Simulation summary

Crystal, Symmetry, System, Theory, Remark, Result
Li7AgO4, P-43m, on the lattice of NaLi7O4, PBE, -, electron effective mass 0.57 m0
rhombohedral BaHfAsBi, "R3m, #160", -, PET-MAD-S 1.6 (machine-learned potential), -, lowest zone-center optical phonon frequency (negative if imaginary) 79.97 cm^-1
Sn2CGe, R3m, +0.75% biaxial strain in the (0001) plane, LDA, -, theoretical Eg 0.00 eV
antifluorite Rb2S, -, -1% biaxial strain parallel to (001), PBEsol, without LO-TO splitting, highest-frequency Γ mode without LO–TO splitting 165 cm^-1
tetragonal ordered Mg0.5Zn0.5O, "I4_1/amd, #141", under uniaxial strain of -0.5% in the [100] direction, PBEsol, -, strain energy per atom 0.171 meV per atom; uniaxial stress σ (positive in tension) -1.016 GPa
monoclinic NiPd2PtSi4, "Pm, #6", -, MACE-MPA-0 (machine-learned potential), without LO-TO splitting, highest-frequency Γ mode without LO–TO splitting 374 cm^-1
monoclinic ZnPb2S2Se, "Cm, #8", -, AM05, doubtful: the cell's symmetry or starting geometry may have kept it from a lower structure, theoretical lowest direct band-gap energy E_dir 0.473 eV
HfVN2, P4/mmm, spins ferromagnetic, PBEsol, -, cell volume per atom 10.1 Å3/atom